Simulation summary

| formula | space group | method | lowest q = 0 optical phonon frequency ν_opt (minus sign if imaginary) [cm-1] |
|---|---|---|---|
| BrF2Rb | No. 166 | DFT-PBEsol | 64.68 |
| SrCa2Zn3 | P4/mmm | DFT-PBEsol | 73.92 |